Calculated properties

[HSE] CsKPdGe₂ (P-6m2, No. 187), under biaxial strain of +2% in the (10-10) plane, other dimensions fixed: calculated band gap = 0.88 eV
[PET-OMat-S (machine-learned potential)] MgSn₄Se₅ (R-3m, No. 166): formation enthalpy = -0.57 eV/atom
[HSE] Ca₂OTe (I-42d, No. 122), constrained to the Cd₂OTe lattice: lowest q = 0 optical phonon frequency ν_opt (minus sign if imaginary) = -48.87 1/cm
[LDA] Mg₄SSe₃ (Pm-3m, No. 221), -1% uniaxial strain parallel to [001]: E(ε) − E(0) = 0.815 meV/atom, axial stress under uniaxial loading (tensile positive) = -1.335 GPa